Computed values

According to RPBE//rev-vdW-DF2, N2H4(ads) → 2 NH2(ads) on Mo(110) with 3.6 preadsorbed Br atoms per nm² (periodic surface cell of 1.12 square nanometres) has a transition-state energy relative to the adsorbed reactant of 0.31 eV, a reverse activation barrier from the separately adsorbed products of 2.77 eV and a change in transition-state energy from the clean surface, with both energies relative to the gas of 0.13 eV.
According to rev-vdW-DF2, the reaction COH* → CO* + H* on Co(0001) (remark: this method missed its lab check) has a transition-state energy relative to the adsorbed reactant of 0.99 eV.
According to RPBE//rev-vdW-DF2, the reaction HCO* → CH* + O* on Ru(10-11) has a transition-state energy relative to the adsorbed reactant of 0.59 eV.
According to rev-vdW-DF2, the elementary step cyclo[C(O)CCHCH2CCHCHCH2]* → cyclo[CCCH2CHCHCCH2CH]* + O* on the Rh(211) surface (remark: this method missed its lab check) has a transition-state energy relative to the adsorbed reactant of 0.71 eV.
At the RPBE//rev-vdW-DF2 level, the reaction Ta(N(CH3)2)3(NH3)* → Ta(HN(CH3)2)(N(CH3)2)2(NH2)* on N-terminated ε-TaN(10-11) shows a transition-state energy relative to the adsorbed reactant of 0.85 eV.
At the rev-vdW-DF2 level, the reaction SiI3* → SiI2* + I* on Si/Ti-terminated C54-TiSi2(131) (axes a < b < c) (remark: this method missed its lab check; the path may rise further; the barrier may be far too high, as the path may not begin at the reactant's lowest pose; only an estimate, as no saddle converged; further bonds break past the saddle) shows a transition-state energy relative to the adsorbed reactant of 0.39 eV.
At the rev-vdW-DF2 level, the reaction Al(CH3)2(Cp)* → Al(CH3)2* + (Cp)* on Al/Ir-terminated IrAl(110) (remark: this method missed its lab check) shows a transition-state energy relative to the adsorbed reactant of 0.57 eV and an Ea,app (from the gas-phase reactant) of -2.50 eV.
According to RPBE//rev-vdW-DF2, the surface reaction SiBr2(a) → SiBr(a) + Br(a) on the Si termination of hexagonal MoSi2(10-11) has a transition-state energy relative to the adsorbed reactant of 0.17 eV and an Ea,app (from the gas-phase reactant) of -1.40 eV.
At the rev-vdW-DF2 level, the breakup of surface-bound TiNCl into surface-bound TiCl and N fragments on (100)-oriented, N/Ti-terminated TiN (remark: this method missed its lab check) shows a transition-state energy relative to the adsorbed reactant of 3.24 eV.
At the r²SCAN+rVV10//rev-vdW-DF2 level, the reaction CH3CHC(O)CHCHCHC* → CH3CHC(O)CCHCHC* + H* on Ir(111) (remark: the same calculation in rev-vdW-DF2 missed its lab check) shows a transition-state energy relative to the adsorbed reactant of 0.90 eV.
According to RPBE//rev-vdW-DF2, the reaction Al(acac)Cl* → AlCl* + acac* on Al-terminated RuAl(100) (acac: acetylacetonate) has a transition-state energy relative to the adsorbed reactant of 1.59 eV.
According to rev-vdW-DF2, the Mo(NH2)F2(ad) → Mo(HF)(NH)F(ad) step on the Mo/N termination of β-Mo2N(001) (remark: this method missed its lab check) has a transition-state energy relative to the adsorbed reactant of 1.55 eV.